Simulation summary

r2SCAN+D3(BJ) predicts that Ga₂In₂TeS₅ (space group Cm) has a formation energy from the elements of -0.8 eV/atom.
hybrid DFT (HSE06) gives Au₂Ca₃Sr₄ (space group C2/m) (remark: doubtful: it includes the strain energy of another functional's geometry) a formation energy from the elements of -0.3 eV/atom.
PET-MAD-S 1.6 (machine-learned potential) predicts that Mg₂SrF₆ (space group P3̄1m) has a formation energy from the elements of -4.0 eV/atom.
DFT (PBEsol) predicts that AlAg₃Ba₄ (space group Pmm2) has a formation energy from the elements of -0.2 eV/atom.
AM05 gives Cd₂BaRb₂SeS₃ (space group Cm) (remark: doubtful: it includes the strain energy of another functional's geometry) a formation energy from the elements of -1.2 eV/atom.
RPA@r2SCAN predicts that AgCu₃Sb₄ (space group Cm) (remark: doubtful: it includes the strain energy of another functional's geometry) has a formation energy from the elements of 0.1 eV/atom.
OFR2 predicts that CrNbMo₄W₂C₈ (space group Cm) (remark: doubtful: it includes the strain energy of another functional's geometry) has a formation energy from the elements of -0.2 eV/atom.
DFT (PBEsol) predicts that Mo₃W₂Nb₄ (space group P3̄m1) has a formation energy from the elements of -0.1 eV/atom.